Calculated properties

When nitrogen vacancy (V_N) close to the interface between amorphous Al$_2$O$_3$ and amorphous Si$_3$N$_4$ (0.3 Å into the amorphous Si3N4 from interface 1, total charge +1, reaction: among the atoms of the N vacancy + H2, a step that breaks Si-Si, Al-O, Al-O and H-H and forms Si-H, Si-H, Al-O and Al-H) is calculated with r2SCAN meta-GGA (remark: one path at one site in one model; a more direct path may be much lower; not checked against measurements), the activation barrier in the forward direction is 0.74 eV and the barrier height for the reverse reaction is 1.17 eV. When V_O near the interface of m-HfO$_2$ (001) over amorphous SiO$_2$ (0.6 Å into the amorphous SiO2 from interface 1, total charge +2, reaction: H in the O vacancy + H on a nearby anion → the vacancy + H2) is calculated with HISS (remark: one path at one site in one model; not checked against measurements), the activation barrier in the forward direction is 0.56 eV, the barrier height for the reverse reaction is 1.34 eV and the reaction energy ΔE$_r$ (E$_{FS}$ − E$_{IS}$) is -0.78 eV. When a regular Si-Si bond near the SiO$_2$/relaxed Si$_{0.25}$Ge$_{0.75}$(001) interface (0.7 Å into the Si0.25Ge0.75 from interface 2, total charge 0, reaction: Si-Si + HF → Si-F + H-Si) is calculated with HSE06 hybrid DFT (remark: one path at one site in one model; not checked against measurements), the activation barrier in the forward direction is 1.84 eV, the barrier height for the reverse reaction is 1.78 eV and the reaction energy ΔE$_r$ (E$_{FS}$ − E$_{IS}$) is 0.05 eV. When an unsaturated As bond with As, Ga and In back-bonds, one each, near the interface of Al$_2$O$_3$ on As-terminated In$_{0.5}$Ga$_{0.5}$As(001) (1.4 Å into the In0.5Ga0.5As from interface 2, the lower As-terminated (001) face of In0.5Ga0.5As against Al2O3, total charge 0, reaction: As-H + H2O → As-OH + H2) is calculated with r2SCAN+rVV10 (remark: one path at one site in one model; an end point may not be fully relaxed; may include a change elsewhere in the stack; more than one step, with one saddle converged; the path dips below its start; not checked against measurements), the activation barrier in the forward direction is 1.62 eV. When a Ge dangling bond (backed by three O) near the interface of nitrided GeO2 on Ge(001) (5.1 Å into the amorphous GeO2 from interface 1, total charge 0, reaction: Ge• + HF → Ge-F + H) is calculated with r2SCAN meta-GGA (remark: one path at one site in one model; the released atom ends up bonded, not free; not checked against measurements), the activation barrier in the forward direction is 1.62 eV, the barrier height for the reverse reaction is 1.70 eV and the reaction energy ΔE$_r$ (E$_{FS}$ − E$_{IS}$) is -0.08 eV. When dangling bond on a silicon atom with two Si and one O nearest neighbors, in the vicinity of the HfO$_2$/Si(001) interface (0.4 Å into the Si from interface 1, the upper (001) face of Si against HfO2, total charge -1, reaction: Si-H + H in a bond of the channel → bare Si + H2) is calculated with HISS (remark: one path at one site in one model; the bonds that change differ from those named; the same calculation in HSE06 missed its lab check), the activation barrier in the forward direction is 1.31 eV, the barrier height for the reverse reaction is 0.66 eV and the reaction energy ΔE$_r$ (E$_{FS}$ − E$_{IS}$) is 0.65 eV. When a Si dangling bond (backed by two Si and one O) near the interface of HfO2/SiO2 on Si(001) (model 2) (0.5 Å into the Si from interface 1, the upper (001) face of Si against SiO2, total charge -1, reaction: Si-H + H in a bond of the channel → bare Si + H2) is calculated with HSE06 hybrid DFT (remark: one path at one site in one model; the bonds that change differ from those named; an end point may not be fully relaxed; the reactants have a lower arrangement; this method missed its lab check), the activation barrier in the forward direction is 1.21 eV. When a Si dangling bond (backed by two Si and one Ge, a centre of the Pb family) near the interface of Si$_{0.75}$Ge$_{0.25}$(001)/SiO$_2$ interface with Si$_{0.75}$Ge$_{0.25}$ pseudomorphically strained to Si (0.9 Å into the Si0.75Ge0.25 from interface 1, total charge 0, reaction: Si-H + NH3 → Si-NH2 + H2) is calculated with r2SCAN+rVV10 (remark: one path at one site in one model; not checked against measurements), the activation barrier in the forward direction is 1.42 eV, the barrier height for the reverse reaction is 1.27 eV and the reaction energy ΔE$_r$ (E$_{FS}$ − E$_{IS}$) is 0.14 eV. When a normal Si–O bond near the SiO$_2$/SiC interface on the polar faces of the 4H polytype, in interface model 3 (0.2 Å into the amorphous SiO2 from interface 1, the Si face, (0001), of 4H-SiC against SiO2, total charge 0, reaction: Si-O + H2O → Si-OH + H-O) is calculated with r2SCAN meta-GGA (remark: one path at one site in one model; a route with other bond changes is lower; HSE06 and r2SCAN have different tops; not checked against measurements), the activation barrier in the forward direction is 1.89 eV and the barrier height for the reverse reaction is 2.09 eV. We ran HSE06 hybrid DFT on near-interface V_O, SiO$_2$ on Si-strained Si$_{0.5}$Ge$_{0.5}$(001) (5.7 Å into the amorphous SiO2 from interface 1, total charge 0, reaction: Si-Si + a free H atom → Si• + H-Si, or a bridge of H) (remark: one path at one site in one model; not checked against measurements) and found that its activation barrier in the forward direction is 0.04 eV, its barrier height for the reverse reaction is 1.75 eV and its reaction energy ΔE$_r$ (E$_{FS}$ − E$_{IS}$) is -1.71 eV. When a Ge dangling bond (backed by three Ge) near the interface of SiO2 on Ge(001) (1.1 Å into the Ge from interface 2, total charge 0, reaction: Ge-H → bare Ge + H in a nearby bond) is calculated with HSE06 hybrid DFT (remark: one path at one site in one model; not checked against measurements), the activation barrier in the forward direction is 1.98 eV. When an unbroken Ga-O bond near the interface between amorphous SiO$_2$ and β-Ga$_2$O$_3$($\bar{2}$01) (0.0 Å into the β-Ga2O3 from interface 1, total charge 0, reaction: Ga-O + NH3 → Ga-NH2 + H-O) is calculated with RPBE (remark: one path at one site in one model; not checked against measurements), the activation barrier in the forward direction is 0.67 eV, the barrier height for the reverse reaction is 0.65 eV and the reaction energy ΔE$_r$ (E$_{FS}$ − E$_{IS}$) is 0.02 eV.